bare Cu(111) substrate, ordered monolayer of the carboxylic acid C3H6O2 (R-COOH → RCOO* + ½ H2, R = ethyl), coverage 3.64 molecules nm⁻², 1 per surface cell; rev-vdW-DF2 (remark: this kind of calculation missed its lab check; such changes were mostly too negative); overlayer-induced change in work function ΔW -1.01 eV
bare Mo(110) substrate, ordered monolayer of the phosphonic acid C4H11O3P (R-PO(OH)2 → RPO3* + H2, R = butyl), coverage 4.09 molecules nm⁻², 2 per surface cell; optB88-vdW on rev-vdW-DF2 geometries (remark: this kind of calculation missed its lab check; such changes were mostly too negative; noisy by about 0.05 eV); overlayer-induced change in work function ΔW -1.37 eV
(101) surface of α-cristobalite SiO2 with a single-silanol density of 4.9 nm⁻², ordered monolayer of the silanetriol C11H26O3Si (O-H* + R-Si(OH)3 → O-Si(OH)2R* + H2O, R = undecyl), coverage 4.9 molecules nm⁻², 2 per surface cell; optB88-vdW on rev-vdW-DF2 geometries (remark: this kind of calculation missed its lab check; such changes were mostly too negative; the silanes aren't cross-linked); coating-induced vacuum level shift without band bending -0.11 eV
clean TiO2 anatase (101), ordered monolayer of the carboxylic acid C7H6O2 (R-COOH → RCOO* + H*, R = phenyl, H* on a surface anion), coverage 5.17 molecules nm⁻², 2 per surface cell; optB88-vdW on rev-vdW-DF2 geometries (remark: this kind of calculation missed its lab check; such changes were mostly too negative; protons moved, so the layer isn't quite the equation's product); coating-induced vacuum level shift without band bending -2.14 eV
clean α-Al2O3(0001) surface, ordered monolayer of the phosphonic acid C4H11O3P (R-PO(OH)2 → RPO3H* + H*, R = butyl, H* on a surface anion), coverage 3.41 molecules nm⁻², 2 per surface cell; BEEF-vdW on rev-vdW-DF2 geometries (remark: this kind of calculation missed its lab check; such changes were mostly too negative; protons moved, so the layer isn't quite the equation's product; includes a rearrangement of the surface); coating-induced vacuum level shift without band bending -0.42 eV
bare Ta(110) substrate, ordered monolayer of the thiol C10H5F17S (R-SH → RS* + ½ H2, R = 1H,1H,2H,2H-perfluorodecyl), coverage 2.61 molecules nm⁻², 1 per surface cell; optB88-vdW on rev-vdW-DF2 geometries (remark: this kind of calculation missed its lab check; such changes were mostly too negative; noisy by about 0.05 eV); overlayer-induced change in work function ΔW -0.74 eV
bare Ru(0001) substrate, ordered monolayer of the phosphonic acid C4H11O3P (R-PO(OH)2 → RPO3H* + ½ H2, R = butyl), coverage 3.17 molecules nm⁻², 1 per surface cell; BEEF-vdW on rev-vdW-DF2 geometries (remark: this kind of calculation missed its lab check; such changes were mostly too negative); overlayer-induced change in work function ΔW -1.97 eV
bare W(110) substrate, ordered monolayer of the phosphonic acid C2H7O3P (R-PO(OH)2 → RPO3H* + ½ H2, R = ethyl), coverage 3.54 molecules nm⁻², 1 per surface cell; optB88-vdW on rev-vdW-DF2 geometries (remark: this kind of calculation missed its lab check; such changes were mostly too negative; noisy by about 0.05 eV); overlayer-induced change in work function ΔW -2.05 eV
pristine m-HfO2(-111), ordered monolayer of the carboxylic acid C13H23F3O2 (R-COOH → RCOO* + H*, R = 12,12,12-trifluorododecyl, H* on a surface anion), coverage 2.29 molecules nm⁻², 1 per surface cell; r2SCAN+rVV10 on rev-vdW-DF2 geometries (remark: this kind of calculation missed its lab check; such changes were mostly too negative); coating-induced vacuum level shift without band bending -1.15 eV
bare Cu2O(111), ordered monolayer of the amine C8H19N (R-NH2 → RNH2*, R = octyl), 4.84 molecules per nm², 3 per cell; r2SCAN+rVV10 on rev-vdW-DF2 geometries (remark: this kind of calculation missed its lab check; such changes were mostly too negative; a non-stoichiometric surface may be more stable; not every molecule is bonded to the surface; includes a rearrangement of the surface); coating-induced vacuum level shift without band bending -2.58 eV
pristine TiN(100), ordered monolayer of the thiol C4H10S (R-SH → RS* + ½ H2, R = butyl), coverage 4.48 molecules nm⁻², 2 per surface cell; BEEF-vdW on rev-vdW-DF2 geometries (remark: this kind of calculation missed its lab check; such changes were mostly too negative); overlayer-induced change in work function ΔW 1.01 eV
bare Au(111), ordered monolayer of the phosphonic acid C12H27O3P (R-PO(OH)2 → RPO3* + H2, R = dodecyl), 3.92 molecules per nm², 2 per cell; optB88-vdW on rev-vdW-DF2 geometries (remark: this kind of calculation missed its lab check; such changes were mostly too negative; noisy by about 0.05 eV; without the herringbone reconstruction); overlayer-induced change in work function ΔW 0.08 eV
H/Si(111) (1 ML, on-top sites), ordered monolayer of the alkene C12H7F17 (Si-H* + R-CH=CH2 → Si-CH2CH2R*, R = 1H,1H,2H,2H-perfluorodecyl), coverage 2.61 molecules nm⁻², 1 per surface cell; rev-vdW-DF2 (remark: this kind of calculation missed its lab check; such changes were mostly too negative); coating-induced vacuum level shift without band bending 0.52 eV
pristine m-WO3(001), ordered monolayer of the sulfonic acid C18H38O3S (R-SO3H → RSO3* + H*, R = octadecyl, H* on a surface anion), coverage 3.69 molecules nm⁻², 2 per surface cell; r2SCAN+rVV10 on rev-vdW-DF2 geometries (remark: this kind of calculation missed its lab check; such changes were mostly too negative); coating-induced vacuum level shift without band bending 0.07 eV
pristine m-ZrO2(-111), ordered monolayer of the phosphonic acid C6H7O3P (R-PO(OH)2 → RPO3H* + H*, R = phenyl, H* on a surface anion), coverage 2.25 molecules nm⁻², 1 per surface cell; r2SCAN+rVV10 on rev-vdW-DF2 geometries (remark: this kind of calculation missed its lab check; such changes were mostly too negative; protons moved, so the layer isn't quite the equation's product); coating-induced vacuum level shift without band bending -1.17 eV